Computed values

gas-phase ion-pair process e⁻ + Sn(NH2)4 → Sn(NH2)3⁺ + NH2⁻ + e⁻ / PBE0-D3(BJ)//ωB97X-D3(BJ) (remark: not checked against measurements; a structure keeps a stray imaginary mode) / thermodynamic threshold (T = 0 K) 9.04 eV
Ru(0001) (clean surface), surface Ru atom (bonded to 9 Ru, and to O and C of the adsorbate; level with the adsorbate-free surface's top heavy atom; one of 3 alike) beside intact adsorbed W(CO)6, coverage 0.99 per nm² / RPBE ΔSCF on r²SCAN+rVV10 geometries (remark: its lab check passed, but had no case like this; at best metastable, as a reacted form is lower) / Ru 3d5/2 BE (vs. E_F, one-point calibration to experiment) 279.88 eV / ruthenium 3d5/2 core-electron binding energy shift (ΔCEBE) from the same level in the substrate -0.12 eV
diamond(100)(2×1) + 23.7 O/nm², adsorbed on the bare symmetric-dimer surface, removal of one surface atom as CO2(g), 1.01 nm² cell / r²SCAN+rVV10 (remark: not checked against measurements; a rebuilt layer, which a real surface needn't reach; an upper bound; r2SCAN+rVV10's magnetism here may be an artefact) / E_rem, lowest value among the sites found, any ligands sourced from the surface 1.19 eV
one Mn atom on suspended single-layer 1H-MoSe2 with a vacancy cluster of one Mo plus its six nearest-neighbour Se atoms / rev-vdW-DF2 on r²SCAN+rVV10 geometries (remark: the same calculation in r2SCAN+rVV10 missed its lab check; the empty opening is metastable; a lower state that displaces an atom of the sheet isn't counted) / maximum binding energy over all sites, relative to the free atom (positive = bound) 4.76 eV / most favorable site energy, adatom on the perfect sheet as reference -4.14 eV